1. interstitial H atom near the interface of Al2O3 with Al0.25Ga0.75N(0001), 5.0 Å into the Al0.25Ga0.75N from interface 2, the N face, (000-1), of Al0.25Ga0.75N against Al2O3, bonded to 1 N at charge +1, bonded to 2 Al + 1 Ga at charge -1: r2SCAN (remark: one site in one model; shallow levels aren't counted) energetically favoured charge state with E_F at the top of the Al0.25Ga0.75N valence band 1 e, stable charge state at the CBM of Al0.25Ga0.75N -1 e